Calculated properties

FeMn₂Si₂ (Immm), lattice fixed to that of FeTi₂Si₂ by r²SCAN -> aggregate compressional wave velocity VP 4.260 km/s, polycrystalline transverse sound velocity 2.329 km/s, elastic Debye temperature θD 323.2 K
Ti₂VSSe₅ (P3m1), +1.5% [11-20]/[1-100] shear strain by rev-vdW-DF2 -> electronic density of states near the Fermi level (within about 0.2 eV) 0.411 states/eV per atom, spin polarisation in the vicinity of the Fermi level 27.21 %, largest local magnetic moment (spin contribution) 1.081 μ_B, strain energy 0.563 meV per atom, shear stress τ 0.612 GPa
ErP (Fm-3m), (110) plane strained biaxially by +3.6% by WC (remark: not the ground state; doubtful: the run may have ended in a false, metastable or unconverged electronic or spin state) -> net magnetization 1.39 μB/atom
Ta3N5 (Cmcm), +1% biaxial strain in the (100) plane, other dimensions held by PBEsol -> strain energy 4.039 meV per atom, average in-plane stress (tensile positive) 5.246 GPa
SnP2 (Pa-3) by SevenNet-0 (machine-learned potential) -> compression modulus 53 GPa
CrCo₇ (P4/mmm), (001) plane strained biaxially by -3% by r²SCAN (remark: doubtful) -> strain energy 14.38 meV per atom, average in-plane stress (tensile positive) -7.739 GPa
K2In (P6/mmm) by HSE06 -> compression modulus 8 GPa
Mg₂Nb₂Sc (I4/mmm), lattice fixed to that of Mg₂Hf₂Sc by r²SCAN -> calculated energy gap 0.00 eV
BePbN2 (I-42d), on the lattice of BeGeN2 by HSE03 -> calculated minimum direct band gap 1.430 eV
BaMn₂NP (Cmcm), at a pressure of 2.5 GPa by MACE-MPA-0 (machine-learned potential) (remark: not the ground state) -> volume per atom 15.3 Å³/atom
TiAlMo₅ (Fmm2), at a pressure of 3 GPa by r²SCAN -> calculated energy gap 0.00 eV
Ca₂Co₂Cu (Immm), up-up-down spin configuration by r²SCAN -> net magnetization 0.15 μB/atom